Calculated properties

When H2O on alpha-cristobalite SiO2(101) bearing 4.9 surface Si-H bonds per nm² (molecular adsorption, coverage 0.61 nm⁻²) is calculated with r2SCAN+rVV10, the net Bader charge on the adsorbate is -0.01 e and the vacuum level shift on adsorption is -0.15 eV. When Ti(OiPr)4 adsorbed on hydroxylated anatase TiO2(001), with 4.7 terminal OH per nm² (molecular adsorption, coverage 0.39 nm⁻²) is calculated with r2SCAN+rVV10 (remark: the real surface's reconstruction is left out), the net Bader charge on the adsorbate is 0.18 e and the vacuum level shift on adsorption is -0.83 eV. We ran r2SCAN+rVV10 on HCHO adsorbed on Ir(111)-(2×2)-O with 0.25 ML O in fcc hollows (molecular adsorption, coverage 0.98 nm⁻²) (remark: at best metastable, as a reacted form is lower in r2SCAN+rVV10) and found that its net Bader charge on the adsorbate is -0.44 e and its work function change on adsorption is -0.25 eV. When the SiH3SiH2 adsorbate on the silicon-terminated (111) face of C54-structured TiSi2 already covered by 8.8 additional silicon atoms per square nanometer (slab cell with a surface area of 1.36 nm²) is calculated with rev-vdW-DF2, the net Bader charge on the adsorbate is 0.20 e, the work function change on adsorption is -0.26 eV and the highest harmonic wavenumber of the adsorbate is 2163 cm-1. We ran rev-vdW-DF2 on Ru(Me-amd)(CO)2 adsorbed on Ru(10-11) (Me-amd: N,N'-dimethylacetamidinate) and found that its net Bader charge on the adsorbate is -0.88 e, its work function change on adsorption (one adsorbate per 1.59 nm²) is -0.46 eV and its highest harmonic wavenumber of the adsorbate is 3029 cm-1. When the CC(C)O adsorbate on Mo(111) is calculated with rev-vdW-DF2, the net Bader charge on the adsorbate is -2.41 e, the work function change on adsorption (one adsorbate per 1.2 nm²) is 0.14 eV and the highest harmonic wavenumber of the adsorbate is 1292 cm-1. We ran r2SCAN+rVV10 on AlCl3 on TiN(111) terminated by a complete O layer in the following N positions, with H on one third of the O (molecular adsorption, coverage 1.08 nm⁻²) (remark: an idealized termination) and found that its net Bader charge on the adsorbate is 0.13 e and its work function change on adsorption is 1.72 eV. When Mo(NMe2)4 adsorbed on Si(100)-(2×1), with one Cl on each dimer atom (molecular adsorption, coverage 0.85 nm⁻²) is calculated with r2SCAN+rVV10 (remark: the gap nearly closes, so it's sensitive to the cell and method), the net Bader charge on the adsorbate is 0.48 e, the vacuum level shift on adsorption is -2.12 eV and the magnitude of the adsorbate's Hirshfeld spin moment is 0.54 μB. We ran rev-vdW-DF2 on the Al(CH3)F adsorbate on Rh(111) (remark: some starts fell apart, so it may be short-lived) and found that its net Bader charge on the adsorbate is 0.98 e, its work function change on adsorption (one adsorbate per 1.01 nm²) is 0.15 eV and its highest harmonic wavenumber of the adsorbate is 2974 cm-1. When SiH3SiH2SiH2 adsorbed on Si-terminated CoSi2(111) precovered with 16.1 Si per nm² (1.12 nm² cell) is calculated with rev-vdW-DF2, the net Bader charge on the adsorbate is 0.11 e, the work function change on adsorption is -0.25 eV and the highest harmonic wavenumber of the adsorbate is 2148 cm-1. When cyclo[CH(SiI2)CHCHCHCH] bound to the Si termination of MnP-type RhSi(011) (indexed with b < a < c) is calculated with rev-vdW-DF2, the net Bader charge on the adsorbate is -0.94 e, the work function change on adsorption (one adsorbate per 1.58 nm²) is -0.33 eV and the highest harmonic wavenumber of the adsorbate is 3098 cm-1. We ran r2SCAN+rVV10 on TiCl4 on non-crystalline HfO2 with 6.7 F per nm² (molecular adsorption, coverage 0.84 nm⁻²) (remark: one small patch, and a learned potential made the glass; the surface is metastable, as it has a lower form; a bond of the surface opens) and found that its net Bader charge on the adsorbate is -0.04 e and its vacuum level shift on adsorption is 0.86 eV. When SiH2Cl adsorbed on Si-terminated NiSi2(111) is calculated with rev-vdW-DF2, the net Bader charge on the adsorbate is -0.02 e, the work function change on adsorption (one adsorbate per 1.15 nm²) is 0.14 eV and the highest harmonic wavenumber of the adsorbate is 2148 cm-1. We ran r2SCAN+rVV10 on (benzene)(1,3-cyclohexadiene)ruthenium adsorbed on amorphous Al2O3 with 7.2 OH per nm² (molecular adsorption, coverage 0.90 nm⁻²) (remark: one small patch, and a learned potential made the glass; the surface is metastable, as it has a lower form) and found that its net Bader charge on the adsorbate is 0.03 e and its vacuum level shift on adsorption is -0.22 eV. We ran r2SCAN+rVV10 on W(CO)6 precursor or reactant on a fluorinated hexagonal wurtzite ZnO(10-10) surface with 11.9 fluorine atoms per nm² (molecular adsorption, coverage 0.75 nm⁻²) (remark: the surface is metastable, as it has a lower form) and found that its net Bader charge on the adsorbate is 0.01 e and its vacuum level shift on adsorption is -0.33 eV. When atomic F adsorbed on GaN(0001), with OH on three in four of the top Ga atoms and H2O on the rest (coverage of 0.95 nm⁻²) is calculated with r2SCAN+rVV10 (remark: the slab has an unscreened polarization field; the surface is metastable, as it has a lower form; a bond of the surface opens), the net Bader charge on the adsorbate is -0.81 e, the vacuum level shift on adsorption is 0.01 eV and the magnitude of the adsorbate's Hirshfeld spin moment is 0.00 μB.